Calculated properties

GdAl2Si2 (P-3m1), Ca substituting for Gd, 1 in 6
functional: HSE06 hybrid DFT
DOS within ~0.4 eV of E_F: 0.248 states/eV per atom
near-E_F spin polarization: 11.90 %
total spin moment per cell: 35.98 μB
highest spin moment of any atom: 7.140 μB

AlSbSe₄ (#12), neutral missing Al atom (v_Al), cell size N_atoms = 36
functional: HSE06+D3(BJ)
DOS within ~0.4 eV of E_F: 0.150 states/eV per atom

AgCa₂In₈ (#123)
functional: DFT-LDA
DOS within ~0.4 eV of E_F: 0.440 states/eV per atom

Cu₃GaGe₄Y₂ (#115)
functional: BEEF-vdW
DOS within ~0.4 eV of E_F: 0.232 states/eV per atom

HO₂SrV (#123), substitutional Ni on the vanadium site (Ni_V), 1-in-8 replacement
functional: DFT (PBEsol)
remark: doubtful
DOS within ~0.4 eV of E_F: 0.431 states/eV per atom
near-E_F spin polarization: 23.19 %
total spin moment per cell: 7.977 μB
highest spin moment of any atom: 1.142 μB

Ni₅PdSe₈ (#119), neutral missing Ni atom (v_Ni) (4-fold site), cell size N_atoms = 28
functional: rVV10
DOS within ~0.4 eV of E_F: 0.579 states/eV per atom

AsLa₆P₂Se₃ (#12), neutral As self-interstitial (Asᵢ), cell size N_atoms = 36
functional: r2SCAN meta-GGA
DOS within ~0.4 eV of E_F: 0.357 states/eV per atom

Ag₂Pd₉Sc (#123)
functional: r2SCAN meta-GGA
DOS within ~0.4 eV of E_F: 0.778 states/eV per atom

CuIn₄Ir (#123), neutral missing Ir atom (v_Ir), cell size N_atoms = 24
functional: HSE06 hybrid DFT
DOS within ~0.4 eV of E_F: 0.380 states/eV per atom

As₄Ba₂Cu₃Mg (#115), neutral As on the Cu site (As_Cu) (4-fold site), cell size N_atoms = 30
functional: DFT (PBEsol)
DOS within ~0.4 eV of E_F: 0.240 states/eV per atom

La4Ni3Sb8 (Fmm2)
functional: DFT (PBEsol)
DOS within ~0.4 eV of E_F: 0.580 states/eV per atom

Zr4NiCu (P4/mcc), neutral Cu vacancy, 24-atom cell
functional: DFT-LDA
DOS within ~0.4 eV of E_F: 1.221 states/eV per atom

Ag₈Sn₃ (#12), substitutional Sb on the Sn site (Sb_Sn) (next to 11 Ag and 1 Sn), 1-in-9 replacement
functional: r²SCAN+SOC
DOS within ~0.4 eV of E_F: 0.295 states/eV per atom

Ag₅Co₄Cu₃ (#156)
functional: PBEsol+SOC
DOS within ~0.4 eV of E_F: 0.756 states/eV per atom
highest spin moment of any atom: 1.752 μB
largest magnitude of the atomic orbital moment μ_L: 0.112 μB

Sr2Pd4AuGa3 (P-4m2), Zn substituting for Ga (5-fold site), 16.7% Zn
functional: HSE06 hybrid DFT
DOS within ~0.4 eV of E_F: 0.362 states/eV per atom

W₂B (tungsten hemiboride) (#140), substitutional Cr on the W site (Cr_W), 1-in-16 replacement
functional: r2SCAN meta-GGA
DOS within ~0.4 eV of E_F: 0.525 states/eV per atom

Al₇Cr (#225), neutral Cr on the Al site (Cr_Al) (next to 12 Al), cell size N_atoms = 32
functional: rev-vdW-DF2
DOS within ~0.4 eV of E_F: 0.498 states/eV per atom
near-E_F spin polarization: -2.69 %
highest spin moment of any atom: 2.671 μB

IrSi₇Y₄ (#65), two dopants in close proximity
functional: r2SCAN meta-GGA
DOS within ~0.4 eV of E_F: 0.398 states/eV per atom

GaAl5 (P-6m2), Cu substituting for Ga, 1 in 4
functional: MS-B86bl
remark: doubtful
DOS within ~0.4 eV of E_F: 0.355 states/eV per atom

Bi₂FeHf₃Zr₃ (#189), substitutional Ta on the Zr site (Ta_Zr), 11.1% Ta substitution
functional: r2SCAN meta-GGA
DOS within ~0.4 eV of E_F: 0.726 states/eV per atom

Zr6AuAg (Pm-3), Ni substituting for Ag, 1 in 4
functional: r2SCAN meta-GGA
DOS within ~0.4 eV of E_F: 1.029 states/eV per atom

Al₉Cu₂Ni₂Pt₂ (#164), neutral missing Ni atom (v_Ni), cell size N_atoms = 45
functional: DFT (PBEsol)
DOS within ~0.4 eV of E_F: 0.235 states/eV per atom

Pd₁₂W (#204)
functional: r2SCAN meta-GGA
DOS within ~0.4 eV of E_F: 1.073 states/eV per atom

BaRh2P2 (I4/mmm), Ir substituting for Rh, 1 in 10
functional: HSE06 hybrid DFT
DOS within ~0.4 eV of E_F: 0.434 states/eV per atom